First-principles data

polar o-phase (Pca21) Hf₀.₅Zr₀.₅O₂ (011) film with 8 layers of metal ions and vacuum on both sides, polar axis along c, alternating Hf and Zr planes, 1 HCl adsorbed per 37 Å² surface cell on each side / one-shot HSE06 on r2SCAN+rVV10 orbitals and geometries (remark: not checked against measurements; the bare film is only metastable; it may have no barrier to the lower form; sensitive to the arrangement of H; only metastable) / ionisation energy change ΔIE from the bare film (bulk band-edge reference, two-face average) 2.05 eV
unsupported 6-cation-layer HfO₂ (001) slab cleaved from the tetragonal P42/nmc phase, indexing cell 3.6 Å × 3.6 Å × 5.2 Å, HCl uptake of 2 per 25 Å² per side / HSE06 on r2SCAN+rVV10 geometries (remark: not checked against measurements; the bare film is only metastable; sensitive to the arrangement of H) / ionisation energy change ΔIE from the bare film (bulk band-edge reference, two-face average) 0.92 eV